The band of the O-H stretch of OH bonded to Si (2 modes per cell) at the reacting site after the step O-SiMe3* + WF6 → O-WF5* + SiMe3F (earlier: SiMe3(NMe2) binds at O-H and loses NMe2 as HNMe2) on hydroxylated (101) face of α-cristobalite SiO$_2$ with 4.9 OH nm⁻² present as single silanols (lateral cell size 1.6 nm²) was studied in PBEsol (remark: not checked against measurements; the product may have lower forms), where its infrared band strength per cell for out-of-plane polarisation equals 61 km/mol.